Computed values

tetragonal BaIn<sub>6</sub>AlGa (#99) | HSE06 (remark: doubtful: the cell and its end members may not have kept one structure) | mixing energy relative to BaIn<sub>6</sub>Ga<sub>2</sub> and BaIn<sub>6</sub>Al<sub>2</sub> in the P4/mmm structure: 0.525 meV atom⁻¹